Calculated properties

DFT-r2SCAN gives an In atom (bonded to 5 O; 3.26 Å from the defect) at interstitial H (charge -1; as a hydroxyl; nearest metals Ga at 2.5 Å, In at 2.6 Å, In at 2.9 Å, Ga at 2.9 Å and In at 3.0 Å) in amorphous InGaZnO4 of low density (5.24 g/cm³) (remark: such values missed their lab check, which had only other elements; a learned potential made the glass; metals trap two of the electrons, and in HSE06 such forms are almost never as stable as charge +1; includes a lasting rearrangement of the glass) a ¹¹⁵In nuclear quadrupole coupling constant (C_Q) of 142 MHz and a η (EFG) of 0.41.